Computed values

We ran r2SCAN+rVV10 on AcSe3Y (space group No. 63) and found that its D_calc is 6.41 g/cm³, its energy relative to competing phases is -7 meV per atom and its cohesive energy of the solid is 5.57 eV atom⁻¹.
We ran hybrid DFT (HSE06) on CuKSe2 (space group No. 127) and found that its theoretical minimum direct band gap is 1.47 eV and its theoretical Eg (with SOC) is 0.94 eV.
When Ag2C16EuN12Ni (space group No. 6) is calculated with r2SCAN+rVV10, the V/N is 14.4 Å³ per atom.
When Ca9K2Ni6P24Ru18 (space group No. 21) is calculated with DFT (r2SCAN) (remark: the magnetic order is undecided), the magnetic moment is 0.00 Bohr magnetons per atom.
When C8CsTe (space group No. 47) is calculated with r2SCAN+rVV10, the V/N is 24.1 Å³ per atom.
We ran r2SCAN+rVV10 on Cd4ClHHg3O7 (space group No. 10) and found that its V/N is 15.3 Å³ per atom.
When CuO6RuTi (space group No. 65) is calculated with DFT (r2SCAN), the shear modulus is 90 GPa and the Young's modulus is 237 GPa.
When a K-for-Ba substitution in Ba4Se6Zr (space group No. 167) is calculated with the study of a defect (r2SCAN, against HSE06's band edges, with one trapped carrier's self-interaction removed), the E_form (mid-gap Fermi level, growth conditions favoring the defect) is -0.39 eV.
We ran DFT (r2SCAN) on CuPd4Sn5Zr5 (space group No. 44) and found that its V/N is 21.1 Å³ per atom.
We ran r2SCAN+rVV10 on CsGe3Ni4 (space group No. 123) and found that its E_f is -0.13 eV atom⁻¹.
When LiN2ScSr (space group No. 14) is calculated with DFT (r2SCAN), the bulk modulus B0 is 82 GPa.
We ran DFT (r2SCAN) on CsPt2Sn (space group No. 194) and found that its shear modulus is 16 GPa and its Young's modulus is 44 GPa.
When the CuGe2Zr(103) surface (space group No. 129) is calculated with DFT (r2SCAN), the specific surface energy is 1.53 J/m2.
We ran r2SCAN, for the best-conducting or the mean polarisation on bismuth monotelluride (BiTe) (space group No. 166) (wavelength: 633, thickness: 10) (remark: above a zero of ε1 at 6.32 eV that is too damped to count) and found that its energy ħω_pl of the lowest plasma resonance (highest-conductivity or mean polarisation) is 16.30 eV.
When BO3Tl (space group No. 167) is calculated with DFT (r2SCAN), the magnetic moment is 0.00 Bohr magnetons per atom.
When the BaCuSi(031) surface (space group No. 71) is calculated with DFT (r2SCAN), the specific surface energy is 0.64 J/m2.